monoclinic IrSbBr₆ [C2] by r2SCAN+rVV10 → mean atoms-in-molecules (AIM) charge on Ir 0.70 e, mean atoms-in-molecules (AIM) charge on Sb 1.40 e, mean atoms-in-molecules (AIM) charge on Br -0.35 e
Ti2VRu3 [P4/mmm] by DFT-r2SCAN → mean atoms-in-molecules (AIM) charge on Ti 1.45 e, mean atoms-in-molecules (AIM) charge on V 1.09 e, mean atoms-in-molecules (AIM) charge on Ru -1.33 e
orthorhombic PdI₂Br [Pmmn] by r2SCAN+rVV10 → mean atoms-in-molecules (AIM) charge on Pd 0.36 e, mean atoms-in-molecules (AIM) charge on I -0.05 e, mean atoms-in-molecules (AIM) charge on Br -0.25 e
cubic Ba₂InRhO₆ (barium indium rhodium oxide) [Fm-3m] by DFT-r2SCAN → mean atoms-in-molecules (AIM) charge on Ba 1.59 e, mean atoms-in-molecules (AIM) charge on In 2.01 e, mean atoms-in-molecules (AIM) charge on Rh 1.82 e, mean atoms-in-molecules (AIM) charge on O -1.17 e
3R-tungsten(IV) selenide [R3m] by r2SCAN+rVV10 → mean atoms-in-molecules (AIM) charge on W 1.17 e, mean atoms-in-molecules (AIM) charge on Se -0.59 e
triclinic C₁₁H₁₂N₂O₉ [P-1] by r2SCAN+rVV10 → mean atoms-in-molecules (AIM) charge on C 0.45 e, mean atoms-in-molecules (AIM) charge on H 0.18 e, mean atoms-in-molecules (AIM) charge on O -0.87 e, mean atoms-in-molecules (AIM) charge on N 0.36 e
cubic MnCo₁₀B₃ (manganese cobalt boride) [Fm-3m] by DFT-r2SCAN → mean atoms-in-molecules (AIM) charge on Mn 0.67 e, mean atoms-in-molecules (AIM) charge on Co 0.09 e, mean atoms-in-molecules (AIM) charge on B -0.52 e
trigonal CaPt(PO₄)₂ [P-3] by DFT-r2SCAN → mean atoms-in-molecules (AIM) charge on Ca 1.71 e, mean atoms-in-molecules (AIM) charge on Pt 1.82 e, mean atoms-in-molecules (AIM) charge on P 3.86 e, mean atoms-in-molecules (AIM) charge on O -1.41 e
tetragonal Pd₅AlGe (palladium aluminum germanide) [P4/mmm] by DFT-r2SCAN → mean atoms-in-molecules (AIM) charge on Pd -0.45 e, mean atoms-in-molecules (AIM) charge on Al 1.74 e, mean atoms-in-molecules (AIM) charge on Ge 0.50 e
orthorhombic intermetallic Y₅Mg₁₃Cu₅ [Cmcm] by DFT-r2SCAN → mean atoms-in-molecules (AIM) charge on Y 1.45 e, mean atoms-in-molecules (AIM) charge on Mg 0.63 e, mean atoms-in-molecules (AIM) charge on Cu -3.10 e
Cr2Co5Ir [Amm2] by DFT-r2SCAN → mean atoms-in-molecules (AIM) charge on Cr 0.82 e, mean atoms-in-molecules (AIM) charge on Co -0.11 e, mean atoms-in-molecules (AIM) charge on Ir -1.09 e
rhombohedral BaAl₂O(BO₃)₂ [R32] by DFT-r2SCAN → mean atoms-in-molecules (AIM) charge on Ba 1.68 e, mean atoms-in-molecules (AIM) charge on Al 2.59 e, mean atoms-in-molecules (AIM) charge on B 2.43 e, mean atoms-in-molecules (AIM) charge on O -1.67 e